DFT results

| crystal | space group | case | method | result |
|---|---|---|---|---|
| neptunium disilicide | C2/c, monoclinic | - | HSE06 | mean density of states in a window of roughly ±0.4 eV centred on EF 0.496 states/eV per atom; largest on-site spin moment 3.536 μB |
| C10H6Br2AgI4N2 | P-1, triclinic | - | LDA | mean density of states in a window of roughly ±0.4 eV centred on EF 0.115 states/eV per atom |
| vanadium pentasulfide | P21/m, monoclinic | ε_[010] = +0.5%, uniaxial | rev-vdW-DF2 | mean density of states in a window of roughly ±0.4 eV centred on EF 0.262 states/eV per atom; elastic strain energy 0.178 meV per atom; tension-positive uniaxial stress 0.589 GPa |
| vanadium diselenide | P-3m1, trigonal | ferromagnetic | MS-PBEl | mean density of states in a window of roughly ±0.4 eV centred on EF 0.543 states/eV per atom; spin polarization around the Fermi energy 52.17 %; largest on-site spin moment 1.214 μB |
| Mn5Li7O12 | P2/m, monoclinic | - | HSE06 | mean density of states in a window of roughly ±0.4 eV centred on EF 0.079 states/eV per atom; spin polarization around the Fermi energy -100 %; largest on-site spin moment 2.267 μB |
| In2Ba | Imma, orthorhombic | - | WC | mean density of states in a window of roughly ±0.4 eV centred on EF 0.344 states/eV per atom |
| IrFeO4 | I41md, tetragonal | - | PBEsol | mean density of states in a window of roughly ±0.4 eV centred on EF 0.528 states/eV per atom; largest on-site spin moment 1.073 μB |
| ordered Ag2In0.5Ga0.5 | Cmcm, orthorhombic | - | HSE12s | mean density of states in a window of roughly ±0.4 eV centred on EF 0.203 states/eV per atom |